Simulation summary

[r2SCAN with spin-orbit coupling, by independent particles and with the shift to HSE06's gap] LuWSe2Br3 (P3), gap: HSE06, wavelength: 589, thickness: 500: solar cell efficiency limit η_max at 500 nm absorber thickness including spin-orbit interaction = 24.5 %, electronic part of the relative permittivity at the IPA level with spin-orbit effects = 6.34